- β-Si₃N₄(10-10) surface terminated with 4.5 NH₂ and 4.5 NH per nm², band of the antisymmetric N-H stretch of weakly hydrogen-bonded NH2 bonded to Si (one mode per cell) at the reacting site after the step N-H* + HfCl4 → N-HfCl3* + HCl, 1.3 nm² cell: r2SCAN+rVV10 (remark: not checked against measurements; the product may have lower forms) IR intensity per cell with the field normal to the surface 0.4 km/mol